At the r²SCAN level, W at the Mo position (site 2 of 2) in NbMo₂TiN₄ (#10) (12.5% W doping) shows a lattice parameter along the a axis of 4.980 Å, a unit-cell edge length b of 2.871 Å, a unit-cell parameter c of 5.668 Å, an average distance from the impurity site to the 6 nearest atoms of 2.175 Å and an atomic volume change ΔΩ/Ω0 of 0.013 %.